First-principles data

compound  symmetry  theory  lowest q = 0 optical phonon frequency ν_opt (minus sign if imaginary) [cm-1]
PbSnSSe  R3m  r2SCAN meta-GGA  -42.16